Simulation summary

Calculations on an O atom (bonded to 4 In; 3.24 Å from the defect) at an O vacancy (charge 0; the missing O was bonded to 4 In; nearest metals In at 1.6 Å, In at 2.1 Å, In at 2.1 Å and In at 2.7 Å) in amorphous In2O3 with r²SCAN (remark: such values missed their lab check; a learned potential made the glass; it may ionize in a larger cell) yield a quadrupole coupling C_Q of ¹⁷O of -3.21 MHz and a field-gradient asymmetry η of 0.38.

Calculations on the reaction NH2* + CF3COOH → O2CCF3* + NH3 on amorphous Si$_3$N$_4$, surface groups: 4.3 NH$_2$/nm² + 4.3 NH/nm² (1.16 nm² cell) with rev-vdW-DF2//r²SCAN+rVV10 (remark: not checked against measurements; its edge-sharing tetrahedra may be unusually reactive; one patch of a glass that a learned potential made; the slab has a lower form) yield a reaction energy (from the separated reactants to the adsorbed products) of -1.20 eV, a reaction energy (from the separated reactants to the separated products) of -0.74 eV and a desorption energy of the gaseous product of 0.47 eV.

Calculations on the aqueous SiF$_3$-CH(SiH$_3$)$_2$ + OH⁻ reaction (Si-C bond broken, SiC or SiCO cluster model) (3 further explicit waters, etchant at 1 mol/L, associative path) with LC-ωPBE-D3(BJ)/SMD//B3LYP-D4 (remark: this method missed its lab check; in ωB97M-V/SMD it lies below a neighboring minimum, so is no barrier from that side) yield a Gibbs energy of the third transition state relative to the separated reactants (4 H transfers, 25 °C) of 55.4 kJ/mol.

Calculations on the reaction Hf(NEtMe)4 → C12H31HfN4* + H* (by C-H scission; Hf(NEtMe)4 = tetrakis(ethylmethylamido)hafnium) on bare tungsten(110) (1.13 nm² cell) with RPBE//r²SCAN+rVV10 (remark: r2SCAN+rVV10 missed its lab check on barriers; crowded by its periodic images) yield an activation barrier (from the adsorbed state) of 0.46 eV and a transition-state energy (relative to the separated reactants) of 0.90 eV.